Computed values

monoclinic ZrO2 (P21/c), Ca on Zr's site next to Ti on Zr's site, charge -1, spin 1/2, about C1 symmetry, nucleus: O with 1 Ti at 1.86 Å, 1 Zr at 2.14 Å and 1 Ca at 2.56 Å, 2.17 Å from the atom with the most spin; HSE06 (remark: this charge is never the stable one); Fermi contact hyperfine coupling a_iso of ¹⁷O: -50.8 MHz; anisotropic ¹⁷O hyperfine coupling constant b (A∥ = a + 2b): -62.5 MHz; ¹⁷O quadrupolar coupling constant C_Q: -6.00 MHz; quadrupolar asymmetry parameter η_Q: 0.54; net spin within the atom's Voronoi cell: 0.392 electrons; s-projected spin magnetization within the atom's PAW sphere: 0.009 electrons
parallel bilayer of GaSe-type AlSe on PtSe2 sliding from AbC AbbA to AbC BccB stacking, sites lettered from the bottom, anions in capitals, strained to a common lattice; rev-vdW-DF2 (remark: not checked against measurements; sensitive to the choice of valence shells); interlayer binding energy (in AbC AbbA stacking): 17.57 meV/Å²; per-cell sliding energy barrier out of AbC AbbA stacking: 18.46 meV per unit cell; area-normalized sliding barrier for sliding away from AbC AbbA stacking: 1.529 meV/Å^2; sliding barrier per unit cell out of AbC BccB stacking: 13.55 meV per unit cell; peak interlayer shear stress (out of AbC AbbA stacking): 363 MPa
an extra Ca atom in amorphous ZrO2, charge +2, mean over cells; r2SCAN (remark: a learned potential made the glass); QTAIM charge of Ca at the transition state of migration: 1.52 e; total spin moment at the transition state (TS) of the hop: 0.0 μ_B; nearest-neighbour distance of Ca at the migration saddle point: 2.10 Å; distortion energy of the amorphous matrix at the saddle point for migration: 4.38 eV
amorphous In-Ga-Zn oxide (In:Ga:Zn = 1:3:6), In atom (neighbours O at 2.05, 2.09, 2.10, 2.18 and 2.24 Å; nearest metal Zn at 2.98 Å; 3.6 Å from the defect) at an O vacancy holding one H (charge 0; as H on metal; the missing O was bonded to 3 In and 1 Zn; nearest metals Zn at 2.3 Å, In at 2.3 Å, In at 2.3 Å, In at 2.6 Å and In at 3.0 Å); LAK on r²SCAN geometries (remark: not checked against measurements; a learned potential made the glass; it may ionize in a larger cell; the isotropic part lacks core polarization; this form is never the stable one in HSE06); ¹¹⁵In Fermi contact hyperfine coupling: 87.0 MHz; smallest-magnitude principal value of the ¹¹⁵In hyperfine tensor: 85.0 MHz; second-strongest principal hyperfine coupling to the indium-115 nucleus: 86.0 MHz; strongest principal hyperfine coupling to the indium-115 nucleus: 89.0 MHz